Calculated properties

V_Si near the interface of SiO₂ on the polar faces of 4H-SiC, 0.7 Å into the 4H-SiC from interface 1, the Si face, (0001), of 4H-SiC against SiO2, at a site bonded to 3 C + 1 O; HISS (remark: one site in one model; a metastable level in HSE06; the defect moves or rebonds away from this site; includes a wider rearrangement of the stack; not converged with the cell's size; the same calculation in HSE06 missed its lab check); ε(+1/-2) − E_VBM, 4H-SiC: 2.60 eV